First-principles data

compound, space group, case, method, static dielectric constant used in AMSET, effective polar optical phonon energy ħω_po [meV]
Hg3BeTe4, I-42m, "temperature: 600, bands: hse06, carriers: holes, doping: 19", phonons at Γ and the response to a field (r2SCAN+rVV10), 19.2, 12
LaZn3As3, Pnma, -, phonons at Γ and the response to a field (r2SCAN), 30.7, 21
NaInS2, R-3m, -, phonons at Γ and the response to a field (r2SCAN), 13.8, 37
Ba2ZnSi2O7, "C2/c, #15", -, phonons at Γ and the response to a field (r2SCAN), 9.0, 46